Computed values

PBE+U run on Cs2NiO2 (I4/mmm), (110) surface, 6.2 Å film finished: theoretical VBM–CBM gap = 2.75 eV